First-principles data

- wurtzite GaP in P63mc: r²SCAN+D3(BJ)-ATM lowest zone-center optical phonon frequency (negative if imaginary) 80.94 1/cm, orientationally averaged electronic relative permittivity εr,∞ 9.150, long-wavelength refractive index n∞ averaged over polarisation directions 3.025 [lab value: GaP (cubic, F-43m): electronic permittivity = 9; GaP (sphalerite, F-43m): refractive index = 3.37]